{"compound": "Tl5NaBr6", "space_group": "C2/m", "method": "r2SCAN+rVV10 shifted to the HSE06 gap", "photon energy hν at the 1 per micron onset of direct absorption [eV]": 3.16, "calculated absorption onset relative to the band gap [eV]": 0.10, "photon energy hν at the 10 per micron onset of direct absorption [eV]": 3.82, "direct absorption coefficient at 589 nm [per μm]": 0.00, "theoretical maximum power conversion efficiency of a 0.5 μm thick solar cell from direct absorption [%]": 3.0}
{"compound": "MgFeTiP3O12", "space_group": "R3c", "method": "r2SCAN+U shifted to the HSE06 gap", "photon energy hν at the 1 per micron onset of direct absorption [eV]": 4.33, "calculated absorption onset relative to the band gap [eV]": 0.20, "photon energy hν at the 10 per micron onset of direct absorption [eV]": 4.42, "direct absorption coefficient at 589 nm [per μm]": 0.00, "theoretical maximum power conversion efficiency of a 0.5 μm thick solar cell from direct absorption [%]": 0.0}
{"compound": "Li4PuO4", "space_group": "C2/m", "method": "r2SCAN shifted to the HSE06 gap", "photon energy hν at the 1 per micron onset of direct absorption [eV]": 3.93, "calculated absorption onset relative to the band gap [eV]": 0.40, "photon energy hν at the 10 per micron onset of direct absorption [eV]": 5.45, "direct absorption coefficient at 589 nm [per μm]": 0.00, "theoretical maximum power conversion efficiency of a 0.5 μm thick solar cell from direct absorption [%]": 0.3}
{"compound": "CeSrGe2O7", "space_group": "C2", "method": "r2SCAN shifted to the HSE06 gap", "photon energy hν at the 1 per micron onset of direct absorption [eV]": 4.15, "calculated absorption onset relative to the band gap [eV]": 0.06, "photon energy hν at the 10 per micron onset of direct absorption [eV]": 4.37, "direct absorption coefficient at 589 nm [per μm]": 0.00, "theoretical maximum power conversion efficiency of a 0.5 μm thick solar cell from direct absorption [%]": 0.0}
{"compound": "Mo2KRb3O8", "space_group": "P-3m1", "method": "r2SCAN shifted to the HSE06 gap", "photon energy hν at the 1 per micron onset of direct absorption [eV]": 6.21, "calculated absorption onset relative to the band gap [eV]": 0.07, "photon energy hν at the 10 per micron onset of direct absorption [eV]": 6.25, "direct absorption coefficient at 589 nm [per μm]": 0.00, "theoretical maximum power conversion efficiency of a 0.5 μm thick solar cell from direct absorption [%]": 0.0}
{"compound": "Mg2AgCs3Cl8", "space_group": "P-3m1", "method": "r2SCAN+rVV10 shifted to the HSE06 gap", "photon energy hν at the 1 per micron onset of direct absorption [eV]": 6.14, "calculated absorption onset relative to the band gap [eV]": 0.92, "photon energy hν at the 10 per micron onset of direct absorption [eV]": 7.05, "direct absorption coefficient at 589 nm [per μm]": 0.00, "theoretical maximum power conversion efficiency of a 0.5 μm thick solar cell from direct absorption [%]": 0.0}
{"compound": "Na7O2I2Cl", "space_group": "I4/mmm", "method": "r2SCAN shifted to the HSE06 gap", "photon energy hν at the 1 per micron onset of direct absorption [eV]": 3.68, "calculated absorption onset relative to the band gap [eV]": 0.04, "photon energy hν at the 10 per micron onset of direct absorption [eV]": 5.37, "direct absorption coefficient at 589 nm [per μm]": 0.00, "theoretical maximum power conversion efficiency of a 0.5 μm thick solar cell from direct absorption [%]": 0.6}
{"compound": "Tl2CaSe2O6", "space_group": "C2/m", "method": "r2SCAN+rVV10 shifted to the HSE06 gap", "photon energy hν at the 1 per micron onset of direct absorption [eV]": 3.77, "calculated absorption onset relative to the band gap [eV]": 0.45, "photon energy hν at the 10 per micron onset of direct absorption [eV]": 4.48, "direct absorption coefficient at 589 nm [per μm]": 0.00, "theoretical maximum power conversion efficiency of a 0.5 μm thick solar cell from direct absorption [%]": 0.4}
{"compound": "NpCoCd2O6", "space_group": "P21/c", "method": "r2SCAN+U shifted to the HSE06 gap", "photon energy hν at the 1 per micron onset of direct absorption [eV]": 3.18, "calculated absorption onset relative to the band gap [eV]": 0.50, "photon energy hν at the 10 per micron onset of direct absorption [eV]": 3.33, "direct absorption coefficient at 589 nm [per μm]": 0.00, "theoretical maximum power conversion efficiency of a 0.5 μm thick solar cell from direct absorption [%]": 2.5}
{"compound": "C7H5AgN2", "space_group": "P21/c", "method": "r2SCAN+rVV10 shifted to the HSE06 gap", "photon energy hν at the 1 per micron onset of direct absorption [eV]": 4.37, "calculated absorption onset relative to the band gap [eV]": 0.37, "photon energy hν at the 10 per micron onset of direct absorption [eV]": 4.46, "direct absorption coefficient at 589 nm [per μm]": 0.00, "theoretical maximum power conversion efficiency of a 0.5 μm thick solar cell from direct absorption [%]": 0.0}
{"compound": "CsRbSb2O4", "space_group": "C2", "method": "r2SCAN shifted to the HSE06 gap", "photon energy hν at the 1 per micron onset of direct absorption [eV]": 3.45, "calculated absorption onset relative to the band gap [eV]": 0.07, "photon energy hν at the 10 per micron onset of direct absorption [eV]": 4.49, "direct absorption coefficient at 589 nm [per μm]": 0.00, "theoretical maximum power conversion efficiency of a 0.5 μm thick solar cell from direct absorption [%]": 1.3}
{"compound": "PaPb2K3S6", "space_group": "C2/m", "method": "r2SCAN+rVV10 shifted to the HSE06 gap", "photon energy hν at the 1 per micron onset of direct absorption [eV]": 3.19, "calculated absorption onset relative to the band gap [eV]": 0.50, "photon energy hν at the 10 per micron onset of direct absorption [eV]": 3.54, "direct absorption coefficient at 589 nm [per μm]": 0.00, "theoretical maximum power conversion efficiency of a 0.5 μm thick solar cell from direct absorption [%]": 3.0}
{"compound": "TmLiSiO4", "space_group": "Pnma", "method": "r2SCAN shifted to the HSE06 gap", "remark": "4f levels left out", "photon energy hν at the 1 per micron onset of direct absorption [eV]": 7.24, "calculated absorption onset relative to the band gap [eV]": 0.56, "photon energy hν at the 10 per micron onset of direct absorption [eV]": 8.04, "direct absorption coefficient at 589 nm [per μm]": 0.00, "theoretical maximum power conversion efficiency of a 0.5 μm thick solar cell from direct absorption [%]": 0.0}
{"compound": "C10H18P2Sn", "space_group": "C2/c", "method": "r2SCAN+rVV10 shifted to the HSE06 gap", "photon energy hν at the 1 per micron onset of direct absorption [eV]": 3.42, "calculated absorption onset relative to the band gap [eV]": 0.32, "photon energy hν at the 10 per micron onset of direct absorption [eV]": 3.55, "direct absorption coefficient at 589 nm [per μm]": 0.00, "theoretical maximum power conversion efficiency of a 0.5 μm thick solar cell from direct absorption [%]": 1.7}
{"compound": "AlGaCu2Sr2O7", "space_group": "Ima2", "method": "r2SCAN shifted to the HSE06 gap", "photon energy hν at the 1 per micron onset of direct absorption [eV]": 3.60, "calculated absorption onset relative to the band gap [eV]": 0.01, "photon energy hν at the 10 per micron onset of direct absorption [eV]": 3.63, "direct absorption coefficient at 589 nm [per μm]": 0.00, "theoretical maximum power conversion efficiency of a 0.5 μm thick solar cell from direct absorption [%]": 0.9}
{"compound": "GdFe3B4O12", "space_group": "P3121", "method": "r2SCAN+U shifted to the HSE06 gap", "photon energy hν at the 1 per micron onset of direct absorption [eV]": 3.86, "calculated absorption onset relative to the band gap [eV]": 0.10, "photon energy hν at the 10 per micron onset of direct absorption [eV]": 4.15, "direct absorption coefficient at 589 nm [per μm]": 0.00, "theoretical maximum power conversion efficiency of a 0.5 μm thick solar cell from direct absorption [%]": 0.2}